Q: What does TASK on r2SCAN geometries give for Fd-3m Si_(1−x)Pb_x with x = 1.56% (7.7×10²⁰ substitutional Pb atoms per cm³) (periodic array of neutral dopants, at the undoped r2SCAN lattice, no spin-orbit coupling) (remark: not checked against measurements)?
A: The band velocity relative to the undoped band's (corrected for the array's band folding, conduction band, at the level that one electron per dopant would reach) is 1, the spectral weight kept by the unfolded band (conduction band, at the level that one electron per dopant would reach) is 91 %, the share of the band on Pb (conduction band, at the level that one electron per dopant would reach) is 3.0 % and the share of the band on the replaced atom before doping (conduction band, at the level that one electron per dopant would reach) is 1.6 %.

Q: What does LAK on r2SCAN geometries give for 7.6×10²⁰ cm⁻³ Bi-doped SiC (polytype 3C, F-43m, Si-site dopant fraction 1.56%) (periodic array of neutral dopants, at the undoped r2SCAN lattice, no spin-orbit coupling) (remark: not checked against measurements)?
A: The band velocity relative to the undoped band's (corrected for the array's band folding, at the Fermi surface) is 0.99, the spectral weight kept by the unfolded band (at the Fermi surface) is 99 %, the share of the band on Bi (at the Fermi surface) is 2.8 % and the share of the band on the replaced atom before doping (at the Fermi surface) is 1.2 %.

Task: estimate the LAK on r2SCAN geometries result for InGaZnO4 (R3m) doped with niobium to 7.7×10²⁰ atoms/cm³ (6.25% of the zinc sites) (crystal with Ga and Zn in separate layers, periodic array of neutral dopants, at the undoped r2SCAN lattice, no spin-orbit coupling) (remark: not checked against measurements; dopant states pin the Fermi level, so the carrier count is an estimate).
Answer: band velocity relative to the undoped band's (corrected for the array's band folding, conduction band, at the level that one electron per dopant would reach) 0.96, spectral weight kept by the unfolded band (conduction band, at the level that one electron per dopant would reach) 95 %, share of the band on Nb (conduction band, at the level that one electron per dopant would reach) 2.3 % and share of the band on the replaced atom before doping (conduction band, at the level that one electron per dopant would reach) 0.5 %

Q: What does LAK on r2SCAN geometries give for β-Ga2O3 (C2/m) with Br on 5.56% of the O sites (3.2×10²¹ cm⁻³) (periodic array of neutral dopants, site beside 3 Ga (1 of them tetrahedral), at the undoped r2SCAN lattice, no spin-orbit coupling) (remark: not checked against measurements; forms that distort the whole host were lower)?
A: The band velocity relative to the undoped band's (corrected for the array's band folding, at the Fermi surface) is 0.90, the spectral weight kept by the unfolded band (at the Fermi surface) is 74 %, the share of the band on Br (at the Fermi surface) is 2.1 % and the share of the band on the replaced atom before doping (at the Fermi surface) is 3.2 %.

Q: What does HSE06 on r2SCAN geometries give for the F-43m phase of SiGe with In-for-Ge substitution at 6.25% of the Ge positions (doping level 1.5×10²¹ cm⁻³) (ordered alloy, periodic array of neutral dopants, at the undoped r2SCAN lattice, no spin-orbit coupling) (remark: not checked against measurements)?
A: The band velocity relative to the undoped band's (corrected for the array's band folding, at the Fermi surface) is 1, the spectral weight kept by the unfolded band (at the Fermi surface) is 72 %, the share of the band on In (at the Fermi surface) is 10 % and the share of the band on the replaced atom before doping (at the Fermi surface) is 3.7 %.

Q: What does TASK on r2SCAN geometries give for heavily doped β-Ga2O3 (C2/m) in which Ta occupies 2.5% of the Ga positions (N_Ta = 9.5×10²⁰ cm⁻³) (periodic array of neutral dopants, site beside 6 O, at the undoped r2SCAN lattice, no spin-orbit coupling) (remark: not checked against measurements)?
A: The band velocity relative to the undoped band's (corrected for the array's band folding, at the Fermi surface) is 0.95, the spectral weight kept by the unfolded band (at the Fermi surface) is 89 %, the share of the band on Ta (at the Fermi surface) is 5.7 % and the share of the band on the replaced atom before doping (at the Fermi surface) is 1.3 %.

Q: What does DFT-r2SCAN give for heavily Hf-doped ZnO (P6₃mc) at a doping level of 8.8×10²⁰ cm⁻³ (2.08% of Zn replaced) (periodic array of neutral dopants, at the undoped r2SCAN lattice, no spin-orbit coupling) (remark: not checked against measurements)?
A: The band velocity relative to the undoped band's (corrected for the array's band folding, at the Fermi surface) is 0.99, the spectral weight kept by the unfolded band (at the Fermi surface) is 98 %, the share of the band on Hf (at the Fermi surface) is 0.9 % and the share of the band on the replaced atom before doping (at the Fermi surface) is 0.9 %.

Task: estimate the TASK on r2SCAN geometries result for Si3Ge (P-4m2) with Sb on 4.17% of the Si sites (1.5×10²¹ cm⁻³) (ordered alloy, periodic array of neutral dopants, site beside 2 Si and 2 Ge, at the undoped r2SCAN lattice, site symmetry mm2, no spin-orbit coupling) (remark: not checked against measurements; another form is close in energy, and other methods may prefer it).
Answer: band velocity relative to the undoped band's (corrected for the array's band folding, at the Fermi surface) 0.99, spectral weight kept by the unfolded band (at the Fermi surface) 96 %, share of the band on Sb (at the Fermi surface) 8.2 % and share of the band on the replaced atom before doping (at the Fermi surface) 3.0 %

Task: estimate the TASK on r2SCAN+rVV10 geometries result for 2H-MoSe2 (P63/mmc) containing 2.0×10²¹ cm⁻³ substitutional Re_Mo defects (12.5% of Mo sites) (bulk layered crystal, periodic array of neutral dopants, at the undoped r2SCAN+rVV10 lattice, no spin-orbit coupling) (remark: not checked against measurements; the band is ill-defined at some k-points).
Answer: band velocity relative to the undoped band's (corrected for the array's band folding, at the Fermi surface) 1.05, spectral weight kept by the unfolded band (at the Fermi surface) 87 %, share of the band on Re (at the Fermi surface) 23 % and share of the band on the replaced atom before doping (at the Fermi surface) 9.8 %

Q: What does HSE06 on r2SCAN geometries give for heavily W-doped In2O3 (Ia-3) with 3.12% substitution on the In sublattice (9.5×10²⁰ cm⁻³) (periodic array of neutral dopants, site beside 6 O, at the undoped r2SCAN lattice, site symmetry 2, no spin-orbit coupling) (remark: not checked against measurements; another form is close in energy, and other methods may prefer it)?
A: The band velocity relative to the undoped band's (corrected for the array's band folding, at the Fermi surface) is 0.99, the spectral weight kept by the unfolded band (at the Fermi surface) is 98 %, the share of the band on W (at the Fermi surface) is 0.9 % and the share of the band on the replaced atom before doping (at the Fermi surface) is 1.6 %.

Q: What does DFT-r2SCAN give for Fd-3m Ge_(1−x)As_x with x = 0.463% (2.0×10²⁰ substitutional As atoms per cm³) (periodic array of neutral dopants, at the undoped r2SCAN lattice, no spin-orbit coupling, conduction band edge taken at L) (remark: not checked against measurements)?
A: The band velocity relative to the undoped band's (corrected for the array's band folding, at the Fermi surface) is 0.97, the spectral weight kept by the unfolded band (at the Fermi surface) is 93 %, the share of the band on As (at the Fermi surface) is 2.0 % and the share of the band on the replaced atom before doping (at the Fermi surface) is 0.5 %.

Q: What does TASK on r2SCAN geometries give for 4.5×10²⁰ cm⁻³ As-doped SiC (polytype 3C, F-43m, C-site dopant fraction 0.926%) (periodic array of neutral dopants, at the undoped r2SCAN lattice, no spin-orbit coupling) (remark: not checked against measurements)?
A: The band velocity relative to the undoped band's (corrected for the array's band folding, at the Fermi surface) is 1, the spectral weight kept by the unfolded band (at the Fermi surface) is 88 %, the share of the band on As (at the Fermi surface) is 1.4 % and the share of the band on the replaced atom before doping (at the Fermi surface) is 0.3 %.

Task: estimate the TASK on r2SCAN geometries result for Fd-3m Ge_(1−x)Si_x with x = 0.781% (3.4×10²⁰ substitutional Si atoms per cm³) (periodic array of neutral dopants, at the undoped r2SCAN lattice, no spin-orbit coupling, conduction band edge taken at L) (remark: not checked against measurements).
Answer: band velocity relative to the undoped band's (corrected for the array's band folding, conduction band, at the level that one electron per dopant would reach) 1, spectral weight kept by the unfolded band (conduction band, at the level that one electron per dopant would reach) 100 %, share of the band on Si (conduction band, at the level that one electron per dopant would reach) 0.6 % and share of the band on the replaced atom before doping (conduction band, at the level that one electron per dopant would reach) 0.8 %

Q: What does DFT-r2SCAN give for heavily doped β-Ga2O3 (C2/m) in which Zr occupies 1.67% of the Ga positions (N_Zr = 6.3×10²⁰ cm⁻³) (periodic array of neutral dopants, site beside 6 O, at the undoped r2SCAN lattice, no spin-orbit coupling) (remark: not checked against measurements)?
A: The band velocity relative to the undoped band's (corrected for the array's band folding, at the Fermi surface) is 0.99, the spectral weight kept by the unfolded band (at the Fermi surface) is 98 %, the share of the band on Zr (at the Fermi surface) is 0.5 % and the share of the band on the replaced atom before doping (at the Fermi surface) is 0.9 %.

Q: What does HSE06 on r2SCAN geometries give for the F-43m phase of SiGe with Sn-for-Ge substitution at 6.25% of the Ge positions (doping level 1.5×10²¹ cm⁻³) (ordered alloy, periodic array of neutral dopants, at the undoped r2SCAN lattice, no spin-orbit coupling) (remark: not checked against measurements)?
A: The band velocity relative to the undoped band's (corrected for the array's band folding, conduction band, at the level that one electron per dopant would reach) is 1, the spectral weight kept by the unfolded band (conduction band, at the level that one electron per dopant would reach) is 98 %, the share of the band on Sn (conduction band, at the level that one electron per dopant would reach) is 3.7 % and the share of the band on the replaced atom before doping (conduction band, at the level that one electron per dopant would reach) is 3.3 %.

Q: What does HSE06 on r2SCAN geometries give for Ca-doped InGaZnO4 (R3m, 25% of Zn sites substituted, 3.1×10²¹ cm⁻³) (crystal with Ga and Zn in separate layers, periodic array of neutral dopants, at the undoped r2SCAN lattice, no spin-orbit coupling) (remark: not checked against measurements)?
A: The band velocity relative to the undoped band's (corrected for the array's band folding, conduction band, at the level that one electron per dopant would reach) is 1, the spectral weight kept by the unfolded band (conduction band, at the level that one electron per dopant would reach) is 94 %, the share of the band on Ca (conduction band, at the level that one electron per dopant would reach) is 0.6 % and the share of the band on the replaced atom before doping (conduction band, at the level that one electron per dopant would reach) is 2.0 %.

Q: What does DFT-r2SCAN give for germanium (space group Fd-3m) with a substitutional aluminum concentration of 1.4×10²¹ atoms/cm³ (3.12 at.%) (periodic array of neutral dopants, at the undoped r2SCAN lattice, no spin-orbit coupling, conduction band edge taken at L) (remark: not checked against measurements)?
A: The band velocity relative to the undoped band's (corrected for the array's band folding, at the Fermi surface) is 0.99, the spectral weight kept by the unfolded band (at the Fermi surface) is 91 %, the share of the band on Al (at the Fermi surface) is 3.2 % and the share of the band on the replaced atom before doping (at the Fermi surface) is 3.1 %.

Q: What does TASK on r2SCAN geometries give for hexagonal SiC (4H, P6₃mc) with 1.0×10²¹ Sn atoms/cm³ occupying 2.08% of the Si positions (periodic array of neutral dopants, site beside 4 C (hexagonal), at the undoped r2SCAN lattice, site symmetry 3m, no spin-orbit coupling) (remark: not checked against measurements; another form is close in energy, and other methods may prefer it)?
A: The band velocity relative to the undoped band's (corrected for the array's band folding, conduction band, at the level that one electron per dopant would reach) is 0.98, the spectral weight kept by the unfolded band (conduction band, at the level that one electron per dopant would reach) is 97 %, the share of the band on Sn (conduction band, at the level that one electron per dopant would reach) is 1.5 % and the share of the band on the replaced atom before doping (conduction band, at the level that one electron per dopant would reach) is 1.5 %.

Task: estimate the DFT-r2SCAN result for Lu-doped InGaZnO4 (R3m, 25% of In sites substituted, 3.1×10²¹ cm⁻³) (crystal with Ga and Zn in separate layers, periodic array of neutral dopants, at the undoped r2SCAN lattice, no spin-orbit coupling) (remark: not checked against measurements).
Answer: band velocity relative to the undoped band's (corrected for the array's band folding, conduction band, at the level that one electron per dopant would reach) 0.99, spectral weight kept by the unfolded band (conduction band, at the level that one electron per dopant would reach) 95 %, share of the band on Lu (conduction band, at the level that one electron per dopant would reach) 1.8 % and share of the band on the replaced atom before doping (conduction band, at the level that one electron per dopant would reach) 6.0 %

Q: What does HSE06 on r2SCAN geometries give for InP (F-43m) with Se replacing 3.12% of the P atoms (6.1×10²⁰ cm⁻³) (periodic array of neutral dopants, at the undoped r2SCAN+rVV10 lattice, no spin-orbit coupling) (remark: not checked against measurements)?
A: The band velocity relative to the undoped band's (corrected for the array's band folding, at the Fermi surface) is 0.99, the spectral weight kept by the unfolded band (at the Fermi surface) is 98 %, the share of the band on Se (at the Fermi surface) is 2.5 % and the share of the band on the replaced atom before doping (at the Fermi surface) is 1.3 %.

Q: What does DFT-r2SCAN give for SiGe (F-43m) with C on 3.12% of the Si sites (7.3×10²⁰ cm⁻³) (ordered alloy, periodic array of neutral dopants, at the undoped r2SCAN lattice, no spin-orbit coupling) (remark: not checked against measurements)?
A: The band velocity relative to the undoped band's (corrected for the array's band folding, conduction band, at the level that one electron per dopant would reach) is 0.90, the spectral weight kept by the unfolded band (conduction band, at the level that one electron per dopant would reach) is 74 %, the share of the band on C (conduction band, at the level that one electron per dopant would reach) is 5.0 % and the share of the band on the replaced atom before doping (conduction band, at the level that one electron per dopant would reach) is 1.5 %.

Task: estimate the HSE06 on r2SCAN geometries result for GaAs (F-43m) with Mg replacing 3.7% of the Ga atoms (8.1×10²⁰ cm⁻³) (periodic array of neutral dopants, at the undoped r2SCAN lattice, no spin-orbit coupling) (remark: not checked against measurements).
Answer: band velocity relative to the undoped band's (corrected for the array's band folding, at the Fermi surface) 0.96, spectral weight kept by the unfolded band (at the Fermi surface) 94 %, share of the band on Mg (at the Fermi surface) 0.8 % and share of the band on the replaced atom before doping (at the Fermi surface) 1.0 %

Task: estimate the LAK on r2SCAN+rVV10 geometries result for 2H-WS2:P (P63/mmc, [P] = 7.7×10²⁰ cm⁻³, 2.08% of S sites) (bulk layered crystal, periodic array of neutral dopants, at the undoped r2SCAN+rVV10 lattice, no spin-orbit coupling) (remark: not checked against measurements).
Answer: band velocity relative to the undoped band's (corrected for the array's band folding, at the Fermi surface) 0.97, spectral weight kept by the unfolded band (at the Fermi surface) 86 %, share of the band on P (at the Fermi surface) 5.5 % and share of the band on the replaced atom before doping (at the Fermi surface) 0.7 %

Task: estimate the LAK on r2SCAN geometries result for germanium-doped In2O3 (Ia-3) with [Ge_In] = 1.9×10²¹ cm⁻³ (6.25% of that sublattice) (periodic array of neutral dopants, site beside 6 O, at the undoped r2SCAN lattice, site symmetry -3, no spin-orbit coupling) (remark: not checked against measurements; another form is close in energy, and other methods may prefer it).
Answer: band velocity relative to the undoped band's (corrected for the array's band folding, at the Fermi surface) 1, spectral weight kept by the unfolded band (at the Fermi surface) 95 %, share of the band on Ge (at the Fermi surface) 3.4 % and share of the band on the replaced atom before doping (at the Fermi surface) 3.5 %